Computed values

At the TASK level, V_O plus 2 N replacing 2 neighboring O, near the a-Al2O3/a-InGaZn4O7 heterointerface (0.1 Å into the a-Al2O3 from interface 1) (remark: one site in one model; a metastable level in HSE06; the defect moves or rebonds away from this site; includes a wider rearrangement of the stack; the same calculation in HSE06 missed its lab check) shows a (+3/+2) charge transition level above the VBM of amorphous InGaZn4O7 of 1.10 eV, a (+2/+1) charge transition level above the VBM of amorphous InGaZn4O7 of 0.89 eV and a (+1/0) charge transition level above the VBM of amorphous InGaZn4O7 of 0.65 eV.
According to TASK, H interstitial near the amorphous HfO2/amorphous InGaZn4O7 interface (1.1 Å inside a-InGaZn4O7 from interface 1, coordinated by 1 O (q = +1) or by 1 Hf and 1 Zn (q = -1)) (remark: one site in one model; one charge is only metastable; the glass itself may hold the carrier; the same calculation in HSE06 missed its lab check) has a (+1/-1) charge transition level above the VBM of amorphous InGaZn4O7 of 2.50 eV.